| Formula | Symmetry | System | Method | Remark | Result |
|---|---|---|---|---|---|
| CsHS (101) surface | I4/m | 18.0 Å film | hybrid DFT (HSE06) | - | theoretical E<sub>g</sub> 4.16 eV |
| Ir<sub>2</sub>O<sub>2</sub>F<sub>3</sub> (001) surface | C2/c | 10.8 Å film | DFT (PBEsol) | - | density of electronic states g(E) within roughly 0.2 eV on either side of the Fermi level 0.662 states/eV per atom |
| BaIn<sub>2</sub>Te<sub>4</sub> (100) surface | I422 | 16.9 Å film | PET-MAD-S 1.6 (machine-learned potential) | - | surface formation energy 0.20 J/m2 |
| Ir<sub>4</sub>Ni (100) surface | I4/m | 6.0 Å film | DFT (r2SCAN) | - | density of electronic states g(E) within roughly 0.2 eV on either side of the Fermi level 1.447 states/eV per atom |
| Nb3ReSe8 | Cm | - | r2SCAN+D3(BJ) | - | a-axis lattice constant 13.02 angstrom; b-axis lattice constant 3.401 angstrom; c 11.78 angstrom; density 7.064 g/cm^3; mean nearest-neighbour distance 2.556 angstrom; conventional unit cell angle β 98.71 ° |
| MnRh5In4 | P4/mmm | (110) surface, 6.7 Å film | HSE03 | - | total magnetic moment per atom 0.52 μ_B/atom |
| Hf<sub>3</sub>Zr<sub>3</sub>In | P6<sub>3</sub>/m | Pb-for-In substitution, 1 in 4 | DFT (r2SCAN) | - | a-axis lattice constant 8.445 angstrom; c 5.136 angstrom; mean dopant–neighbour distance over the 12 closest atoms 3.176 angstrom; relative variation of the volume per atom 0.299 % |
| Ti<sub>2</sub>NbRu<sub>6</sub>Al<sub>3</sub> | C2/m | neutral Ti-on-Ru antisite (next to 4 Al, 1 Nb and 3 Ti), 24-atom cell | MVS | - | density of electronic states g(E) within roughly 0.4 eV on either side of the Fermi level 0.497 states/eV per atom |
| WMoIrAg | - | (001) film, about 10 Å thick (on the ordered crystal's own axes), with Nb for the outermost Mo | DFT (r2SCAN) | - | WF 3.61 eV |
| LiScZrCoCu2Al3 | Pm | - | HISS+SOC | - | density of electronic states g(E) within roughly 0.4 eV on either side of the Fermi level 0.485 states/eV per atom |
| NaBeP | P4/nmm | - | DFT (PBEsol) | - | theoretical E<sub>g</sub> 1.47 eV |
| Mg2GaAl3O8 | R3m | neutral Mg vacancy (6-fold site), 56-atom cell, from the pure elements | DFT (PBEsol) | - | defect formation energy 8.86 eV |
| Pb8Mg2Te5SSe4 | Amm2 | - | DFT (PBEsol) | doubtful: the gap is so narrow that the bands may be inverted | harmonic mean of the directional hole effective masses 0.212 m0 |
| CuAu-type NbIr | - | Zr-for-Nb substitution, 1 in 16 | DFT (r2SCAN) | - | density of electronic states g(E) within roughly 0.4 eV on either side of the Fermi level 0.788 states/eV per atom |
| LaIr<sub>2</sub>Al<sub>3</sub> | P6/mmm | neutral Al interstitial, 36-atom cell, from the pure elements | DFT (r2SCAN) | - | defect formation energy 2.32 eV |
| SrNi<sub>4</sub>O<sub>8</sub> | R-3m | Sb-for-Ni substitution (site 1 of 2), 1 in 8 | HSE03 | - | M<sub>tot</sub> per cell 5 μB; largest local magnetic moment (spin contribution) 1.728 μB |